DFT results

compound	symmetry	case	expt.	functional	remark	work function [eV]
(100) Pd$_{2}$In$_{3}$ surface	P4/mbm	10.9 Å thin film	-	PBEsol	-	4.52
Cr3N2	-	(0001) film, about 7 Å thick, with P for the outermost N	-	HSE03	-	5.46
(010) Sr$_{2}$PdGe$_{2}$ surface	C2/m	8.8 Å thin film	-	HSE06	-	2.90
(0001) RuNi$_{2}$Cu$_{2}$ surface	R$\bar{3}$m	10.2 Å thin film	-	vdW-DF3-opt1	-	4.87
(110) ZnGaBi surface	F$\bar{4}$3m	13.9 Å thin film	-	PBEsol	doubtful	4.25
Hf3Zr2CN4	I4mm	(110) surface, 9.1 Å film	-	HSE06	-	2.02
Hf2N	Pnnm	(010) surface, 13.6 Å film	-	optB88-vdW	-	3.61
Sr3PtGa3Ge2	P-62m	(10-10) surface, 12.4 Å film	-	HSE12s	-	2.70
(100) NbNiSi surface	P4/nmm	8.8 Å thin film	-	HSE06	-	4.33
gray As	-	two-dimensional crystal, thickness of 4 layers	As (R-3m): work function 4.79 eV (photoelectric)	r²SCAN+D4	-	4.33
(001) Zr$_{2}$Ti$_{2}$C$_{3}$ surface	C2/m	10.5 Å thin film	-	HSE06	-	3.38
(100) HfZrZn$_{4}$ surface	Immm	8.5 Å thin film	-	HISS	-	4.62
(100) Pd$_{3}$Au surface	I4/mmm	3.9 Å thin film	-	r²SCAN+SOC	-	5.18
(110) MgTiIrAl surface	F$\bar{4}$3m	13.1 Å thin film	-	PBEsol	-	4.13
(010) TiSi surface	Cmmm	12.4 Å thin film	-	LDA	-	3.82
(110) Ti$_{4}$IrAu surface	P4/mmm	8.6 Å thin film	-	LDA	-	3.70
(001) VPd$_{2}$NiGe$_{2}$ surface	P2$_{1}$/m	7.2 Å thin film	-	PBEsol+SOC	-	4.46
(10$\bar{1}$0) Rh$_{2}$Au$_{3}$Zn$_{4}$ surface	P$\bar{3}$m1	11.1 Å thin film	-	r²SCAN	-	4.69
(100) PrCoGe$_{3}$ surface	I4mm	4.2 Å thin film	-	PBEsol+SOC	doubtful	4.35
(010) Hf$_{3}$NbCN$_{2}$ surface	Imm2	11.3 Å thin film	-	v2-sregTM	-	3.24
(110) ZrAuZn$_{2}$ surface	Fm$\bar{3}$m	6.7 Å thin film	-	HSE06	-	4.20
(100) LaNiAgSi$_{2}$ surface	P4/nmm	4.2 Å thin film	-	PBEsol	-	3.16
RhCu$_{4}$Al$_{5}$	-	(110)-oriented slab, ≈9-Å-thick layer, film plane {310} in the underlying cubic frame, outermost Cu exchanged for Ni	-	HSEsol	-	4.36
TiBi4	P4/mcc	(101) surface, 8.9 Å film	-	PBEsol	-	4.16